| formula | space group | method | C_abs/V of a small sphere in water (400–700 nm) [μm²/μm³] | C_abs/V of a small sphere in water (700–1350 nm) [μm²/μm³] |
|---|---|---|---|---|
| Cu5In7Y | Imm2, orthorhombic | r2SCAN | 9.6 | 3.2 |
| AgF2Ni | R-3m, rhombohedral | r2SCAN+U+rVV10 | 46 | 4.5 |
| CaCuAl | P-62m | r2SCAN | 24 | 6.1 |
| Au12Mg3Sc | P4/mmm, tetragonal | r2SCAN | 24 | 2.4 |
| HoMn2 | Fd-3m | r2SCAN | 19 | 4.9 |
| As4La2NiPd3 | P-4m2, tetragonal | r2SCAN | 18 | 8.3 |
| CuNi3P4Y2 | P-4m2, tetragonal | r2SCAN | 15 | 6.8 |
| MgRh2Sb | I4/mmm | r2SCAN | 16 | 6.5 |
| GeNi2Sc | P63/mmc, hexagonal | r2SCAN | 18 | 6.6 |
| BaPd2SrTl4 | Amm2, orthorhombic | r2SCAN | 18 | 6.3 |
| BaLa2Rh9 | R-3m, rhombohedral | r2SCAN | 13 | 3.6 |
| CuNi2Ti | Pmmn, orthorhombic | r2SCAN | 11 | 4.0 |
| HfNb14Zr | Cmmm, orthorhombic | r2SCAN | 15 | 3.4 |
| Y6Zn23 | Fm-3m, cubic | r2SCAN | 13 | 3.8 |
| CaIn4Pd2Y | Amm2, orthorhombic | r2SCAN | 18 | 6.1 |
| PdRh2Sc4Zn | R-3m, rhombohedral | r2SCAN | 23 | 7.7 |